Calculated properties

At the N12-SX level, a neutral B interstitial in Hf5Te8 (C2/m) (26-atom cell) shows a density of states N(E) averaged over approximately E$_F$ ± 0.4 eV of 0.317 states/eV per atom.
According to r2SCAN+SOC, a neutral lutetium vacancy (V$_{Lu}$) in LuB$_2$C (Pbam) (32 atoms per supercell) has a density of states N(E) averaged over approximately E$_F$ ± 0.4 eV of 0.164 states/eV per atom.
At the MACE-MPA-0 (machine-learned potential) level, a neutral gallium vacancy (V$_{Ga}$) (next to 4 Au and 8 Rh) in FeRh$_4$AuGa$_2$ (P4/mmm) (supercell size: 32 atoms, reference: pure elements) shows a ΔE$_f$ of 2.60 eV.
According to DFT (r2SCAN), neutral nitrogen in an interstitial position (N$_{i}$) in CaNiRuGe$_2$ (I-4m2) (25 atoms per supercell) has a density of states N(E) averaged over approximately E$_F$ ± 0.4 eV of 0.400 states/eV per atom.